HSE06 hybrid DFT gives CuAlSnSe4 (space group I-4, no. 82) ((001) biaxial strain, ε = +2%) (remark: without LO-TO splitting) a highest-frequency Γ mode without LO–TO splitting of 347 1/cm.
DFT (PBEsol) predicts that Ir2Rh2Cu (space group Cm) (at 10 GPa) (remark: without LO-TO splitting) has a highest-frequency Γ mode without LO–TO splitting of 247 1/cm.
r2SCAN meta-GGA predicts that InGa3As2Sb2 (space group Amm2) (at 6 GPa) (remark: without LO-TO splitting) has a highest-frequency Γ mode without LO–TO splitting of 261 1/cm.
DFT (PBEsol) gives cubic TiS2 ([110], [001] shear strain component = +4.5%) (remark: without LO-TO splitting) a highest-frequency Γ mode without LO–TO splitting of 384 1/cm.
r2SCAN meta-GGA predicts that Ca4SeTe3 (space group R3m) (remark: without LO-TO splitting) has a highest-frequency Γ mode without LO–TO splitting of 235 1/cm.
r2SCAN meta-GGA gives Pd2MgCu3 (space group P4/mmm, no. 123) (remark: without LO-TO splitting) a highest-frequency Γ mode without LO–TO splitting of 284 1/cm.
SevenNet-l3i5 (machine-learned potential) gives RuCu (space group Pmma, no. 51) (remark: without LO-TO splitting) a highest-frequency Γ mode without LO–TO splitting of 262 1/cm.
r2SCAN meta-GGA predicts that Mn3GaN (space group Pm-3m, no. 221) (remark: without LO-TO splitting) has a highest-frequency Γ mode without LO–TO splitting of 621 1/cm.
PET-MAD-S 1.6 (machine-learned potential) gives Ti2MoAlN2 (space group Imm2, no. 44) (under an applied pressure of 4 GPa) (remark: without LO-TO splitting) a highest-frequency Γ mode without LO–TO splitting of 701 1/cm.
DFT (PBEsol) predicts that Ga7As4Sb3 (space group R3m, no. 160) (remark: without LO-TO splitting) has a highest-frequency Γ mode without LO–TO splitting of 255 1/cm.
r2SCAN meta-GGA gives Y10CuAu (space group I4/mmm) (on the lattice of La10CuAu) (remark: without LO-TO splitting) a highest-frequency Γ mode without LO–TO splitting of 143 1/cm.
PET-OMat-S (machine-learned potential) predicts that YPtPdIn (space group F-43m, no. 216) (remark: without LO-TO splitting) has a highest-frequency Γ mode without LO–TO splitting of 167 1/cm.
DFT (PBEsol) predicts that TiNb3 (space group Fm-3m, no. 225) (remark: without LO-TO splitting) has a highest-frequency Γ mode without LO–TO splitting of 220 1/cm.
EAM (force field) predicts that Ta2W2Cu (space group C2/m, no. 12) (remark: without LO-TO splitting) has a highest-frequency Γ mode without LO–TO splitting of 214 1/cm.
Stillinger-Weber (force field) gives ordered Cd0.2Hg0.8Se0.6Te0.4 (space group Imm2, no. 44) (+1.6% (001) biaxial strain, out-of-plane dimension fixed) (remark: without LO-TO splitting) a highest-frequency Γ mode without LO–TO splitting of 225 1/cm.
HSE06 hybrid DFT predicts that Zr2WV3 (space group R-3m) (remark: without LO-TO splitting) has a highest-frequency Γ mode without LO–TO splitting of 268 1/cm.